A neutral Ru-on-Zr antisite (8-fold site) in Zr3Ru4Ga in R-3m (32-atom cell) was studied in r2SCAN, where its mean outward NN displacement Δr around the defect equals -0.038 Å and its maximum host-atom displacement equals 0.045 Å.